DFT results

| Crystal | System | Functional | Remark | Shortest bond length Hf-O [Å] | Longest bond length Hf-O [Å] | Bond length Hf-N (to the adsorbate) [Å] |
|---|---|---|---|---|---|---|
| clean (-111)-oriented monoclinic HfO<sub>2</sub> surface | surface Hf atom (bonded to 6 O, and to N of the adsorbate; 0.9 Å below the adsorbate-free surface's top heavy atom; one of 3 alike) beside the adsorbed product of the step Zr(NMe2)4 → Zr(NMe2)3* + NMe2*, surface concentration Γ = 0.76 nm⁻² | r2SCAN+rVV10 | the product may have lower forms | 2.03 | 2.36 | 2.31 |